DFT results

gas-phase reaction Al(CH3CH(CH2)CH3)2(Me-amd) → Al(CH3CH(CH2)CH3)(Me-amd)(CH3) + CH3CHCH2, Me-amd: N,N'-dimethylacetamidinate | ωB97M-V//PBE0-D3(BJ) (remark: this method missed its lab check) | ΔHr(T = 298 K): 80.5 kJ/mol
zinc-blende GaAs, vacancy-H pair (V_Ga–H_i), charge -2, atom: Ga with 4 As at 2.41 to 2.49 Å, 3.9 Å from the defect | r2SCAN ΔSCF (remark: such values missed their lab check, which had only other elements; one k-point can split like atoms by about 0.3 eV) | Ga 2p core-electron binding energy shift (ΔCEBE) relative to the pristine lattice: -0.63 eV | initial-state contribution to the Ga 2p core-level shift relative to the perfect crystal: -0.62 eV | core-hole screening component of the gallium 2p XPS chemical shift vs. the defect-free crystal: -0.01 eV
bond cleavage in isolated CrO(OH)⁻ giving CrO⁻ + OH | ωB97M-V//ωB97X-D3(BJ) (remark: not checked against measurements; a ground state's spin is unsure) | energy of dissociation at 0 K: 4.55 eV
NH adsorbed on the clean α-Al2O3(0001) surface, coverage 0.73 per nm², intact | r2SCAN+rVV10 | net Bader charge of the adsorbate: -0.49 e | VL shift upon adsorption: 0.08 eV | absolute net spin population of the adsorbate from Hirshfeld analysis: 0.00 μB